First-principles data

Calculations on sodium disilicate (P4/mmm, No. 123) (biaxially strained by -0.5% in the (100) plane) with LDA yield an energy relative to the unstrained cell of -0.075 meV/atom and a mean in-plane stress, positive in tension of 0.061 GPa.

With PBEsol, we obtain for In2PAs (P-4m2, No. 115) (biaxially strained by +2.25% in the (001) plane) an energy relative to the unstrained cell of 5.875 meV/atom and a mean in-plane stress, positive in tension of 1.663 GPa.

With PET-OMat-S (machine-learned potential), we obtain for FeMnGe (P63/mmc, No. 194) (shear strain of +4.5% between the [1-100] and [0001] directions) an energy relative to the unstrained cell of -10.66 meV/atom and a shear stress of 1.672 GPa.

Calculations on Pb4Sb2S5Te2 (R-3m) (-2.4% uniaxial strain along [1-100]) with vdW-DF-cx yield an energy relative to the unstrained cell of 3.156 meV/atom and a uniaxial stress, positive in tension of -1.491 GPa.

With PBEsol, we obtain for ZrMgLi2O4 (I-4m2, No. 119) (+1.6% strain along [001], no Poisson relaxation) an energy relative to the unstrained cell of 0.837 meV/atom and a uniaxial stress, positive in tension of 1.696 GPa.

With PBE, we obtain for InSc3N4 (R-3m, No. 166) ((0001) biaxial strain, ε_∥ = +1.6%, ε_⊥ = 0) (remark: doubtful) an energy relative to the unstrained cell of 8.520 meV/atom.

With SevenNet-l3i5 (machine-learned potential), we obtain for SrCu2O3 (Cmmm) (-3% biaxial strain in the (001) plane, other dimensions held) an energy relative to the unstrained cell of 31.18 meV/atom and a mean in-plane stress, positive in tension of -13.19 GPa.

Calculations on wurtzite zinc sulfide (+2.4% strain along [11-20], no Poisson relaxation) with Stillinger-Weber (force field) yield an energy relative to the unstrained cell of 3.588 meV/atom and a uniaxial stress, positive in tension of 2.462 GPa.

With PW91, we obtain for tistarite (titanium(III) oxide) (biaxially strained by +2% in the (10-10) plane) an energy relative to the unstrained cell of 8.470 meV/atom and a mean in-plane stress, positive in tension of 6.356 GPa.

With Tersoff (force field), we obtain for Ge9Si (R3m, No. 160) (biaxially strained by -1.2% in the (0001) plane) an energy relative to the unstrained cell of 3.882 meV/atom and a mean in-plane stress, positive in tension of -2.354 GPa.

Calculations on a two-dimensional crystal of CdPSe3 (ε_biax = +2% in plane) with PET-MAD-S 1.6+D3(BJ) (machine-learned potential) (remark: doubtful) yield an energy relative to the unstrained cell of 6.067 meV/atom and a mean in-plane stress, positive in tension of 1.271 N/m.

With PBEsol, we obtain for rutile titanium dioxide (P42/mnm, No. 136) (biaxially strained by +1.5% in the (001) plane) an energy relative to the unstrained cell of 5.137 meV/atom and a mean in-plane stress, positive in tension of 5.196 GPa.